First-principles data

DFT (r2SCAN) run on RuPt3Ni4Si8 (space group Pm) (remark: doubtful: it includes the strain energy of another functional's geometry) finished: formation energy from the elements = -0.57 eV/atom
PBE+D3(BJ) run on titanium platinum telluride TiPtTe4 (space group No. 10) finished: formation energy from the elements = -0.43 eV/atom
DFT (PBEsol) run on β-tin-type indium monoantimonide finished: formation energy from the elements = -0.02 eV/atom [experiment: InSb (cubic, F-43m): formation enthalpy = -30.5 kJ/mol (298 K)]
MACE-MPA-0 (machine-learned potential) run on ZrGe3O8 (space group C222) finished: formation energy from the elements = -2.11 eV/atom
DFT (r2SCAN) run on tantalum niobium oxide TaNbO5 (space group No. 1), ordered, space group P1, 67% unlike pairs (remark: doubtful: it includes the strain energy of another functional's geometry) finished: formation energy from the elements = -2.92 eV/atom
PET-OMat-S (machine-learned potential) run on GaPb3 (space group Fm-3m) finished: formation energy from the elements = 0.08 eV/atom
DFT (PBE) run on tungsten molybdenum vanadium selenide WMo2VSe8 (space group No. 187) (remark: doubtful: it includes the strain energy of another functional's geometry) finished: formation energy from the elements = -0.61 eV/atom
LAK run on niobium titanium oxide NbTi3O8 (space group No. 10) (remark: doubtful: it includes the strain energy of another functional's geometry) finished: formation energy from the elements = -3.22 eV/atom